Calculated properties

formula; space group; case; theory; computed band-gap energy [eV]
CsRbHfF6; P3m1; -; HSE; 9.24
Mg3Br5Cl; -; freestanding sheet; HSE; 6.19
Ca4AsSbO; I4mm, tetragonal; -; GGA-PBEsol; 1.04
In3P2As; I-4m2, tetragonal; (100)-oriented surface, 6.4 Å slab; HSE; 1.22